DFT results

[DFT (LDA)] Mn5Si3-type Zr5Si3 [P63/mcm], Zn substituting for Si, 1 in 12: DOS near EF (about ±0.4 eV) = 0.571 states/eV per atom